DFT results

| crystal | space group | case | functional | remark | total spin magnetic moment of the cell [Bohr magnetons] | largest local magnetic moment (spin contribution) [Bohr magnetons] |
|---|---|---|---|---|---|---|
| Zn2InPN4 | Pmn21 | mercury replacing indium (Hg_In), 1 in every 4 substituted | r²SCAN+D3(BJ)-ATM | - | 0.928 | 0.132 |
| MnC4N6 | P42/mnm | phosphorus replacing nitrogen (P_N) (next to 1 C), 1 in every 24 substituted | mBEEF | not the ground state | 20 | 4.573 |
| CuAsF5 | C2/c | chlorine replacing fluorine (Cl_F) (next to 1 As), 1 in every 20 substituted | MGGAC | not the ground state | 3.99 | 0.818 |
| K6MnTe4 | P63mc | neutral Te vacancy (8-fold site), 44-atom cell | GGA-PBEsol | - | 20 | 4.269 |